Computed values

| compound | space group | system | functional | result | measured |
|---|---|---|---|---|---|
| B3 aluminum arsenide | - | at the r2SCAN+D4 geometry | r2SCAN | optical permittivity ε_opt 8.17 | electronic permittivity = 8.16 (300 K) |
| Na3MoO4Cl | P4/nmm | on the r2SCAN structure | r2SCANh | calculated direct band gap 5.68 eV | - |